DFT results

Q: What does DFT-r2SCAN give for Zr2CO(110) (C2/c) (top layer ZrO, then O)?
A: The mean in-plane tensile surface stress is 0.8 N/m.

Task: estimate the r²SCAN+rVV10 result for In3Te4(10-14) (R-3m) (top layer Te, then In).
Answer: mean in-plane tensile surface stress 0.5 N/m

Q: What does DFT-r2SCAN give for the (10-11) surface of ScTaN2 (P63/mmc) (ending in half a plane of Sc over Ta)?
A: The mean in-plane tensile surface stress is 1.7 N/m.

Task: estimate the DFT-r2SCAN result for AlY5(100) (P4/mmm) (top layer a half-occupied layer of Y2Al, then 3 Y).
Answer: mean in-plane tensile surface stress 0.7 N/m

Task: estimate the DFT-r2SCAN result for Al5CuS8 thiospinel(110) (top layer S (out of AlS2), then AlS (out of AlS2) and CuAl3S4).
Answer: mean in-plane tensile surface stress 0.2 N/m

Task: estimate the r²SCAN+rVV10 result for the (001) surface of HoZrSb (I4/mmm) (ending in Ho over Sb).
Answer: mean in-plane tensile surface stress -0.8 N/m

Q: What does DFT-r2SCAN give for Sn4Ni3(01-12) (R-3m) (top layer Sn, then Sn)?
A: The mean in-plane tensile surface stress is 0.6 N/m.

Q: What does DFT-r2SCAN give for MnW2B2(100) (P4/mbm) (top layer a half-occupied layer of Mn, then B)?
A: The mean in-plane tensile surface stress is 3.8 N/m.

Task: estimate the DFT-r2SCAN result for the (010) surface of Ag3O4 (P21/c) (ending in O over Ag and O).
Answer: mean in-plane tensile surface stress 1.2 N/m

Q: What does DFT-r2SCAN give for L10 iron palladium(100) (top layer a half-occupied layer of Fe, then Pd)?
A: The mean in-plane tensile surface stress is 1.6 N/m.

Q: What does DFT-r2SCAN give for kagome Sn2Fe3(01-12) (top layer Sn, then 2 Fe)?
A: The mean in-plane tensile surface stress is 1.3 N/m.

Q: What does DFT-r2SCAN give for Pd3SrO4(110) (Pm-3n) (top layer a half-occupied layer of SrO2, then Pd)?
A: The mean in-plane tensile surface stress is 2.3 N/m.

Q: What does DFT-r2SCAN give for the (10-1) surface of Sr2SnGe (P21/m) (ending in 2 Sr over SnGe)?
A: The mean in-plane tensile surface stress is 0.6 N/m.

Q: What does DFT-r2SCAN give for CuNi3(001) (C2/m) (top layer a half-occupied layer of Cu, then Ni)?
A: The mean in-plane tensile surface stress is 1.7 N/m.

Task: estimate the r²SCAN+rVV10 result for BiCa4NTe(010) (Cmcm) (top layer 2 Ca, then BiTe).
Answer: mean in-plane tensile surface stress 0.5 N/m

Task: estimate the DFT-r2SCAN result for AuPd6Nb(101) (P4/mmm) (top layer a half-occupied layer of PdAu, then 2 Pd).
Answer: mean in-plane tensile surface stress 1.9 N/m

Task: estimate the DFT-r2SCAN result for In14Co7Zr9(100) (Fm-3m) (top layer a half-occupied layer of In, then Co).
Answer: mean in-plane tensile surface stress 1.8 N/m

Task: estimate the DFT-r2SCAN result for Bi2CaO6(0001) (P-31m) (top layer a half-occupied layer of Ca, then 3 O).
Answer: mean in-plane tensile surface stress -1.3 N/m

Task: estimate the DFT-r2SCAN result for TiAg2BaS4(010) (I222) (top layer 2 S, then BaAg2Ti).
Answer: mean in-plane tensile surface stress 0.8 N/m

Q: What does DFT-r2SCAN give for OsTmB4(041) (Pbam) (top layer 2 B, then B)?
A: The mean in-plane tensile surface stress is 2.9 N/m.

Q: What does DFT-r2SCAN give for Zr2Te(100) (Pnma) (top layer Te, then Zr and Zr)?
A: The mean in-plane tensile surface stress is 0.4 N/m.

Q: What does DFT-r2SCAN give for Ga4V2Sc(100) (I4/mmm) (top layer 2 Ga, then ScV2)?
A: The mean in-plane tensile surface stress is 2.4 N/m.

Task: estimate the DFT-r2SCAN result for Ta2Ti2C3(001) (C2/m) (top layer Ti, then C).
Answer: mean in-plane tensile surface stress 2.0 N/m

Task: estimate the DFT-r2SCAN result for SnCuEr3S7(10-10) (P63) (top layer S, then S and Er) (remark: 4f levels left out).
Answer: mean in-plane tensile surface stress 1.2 N/m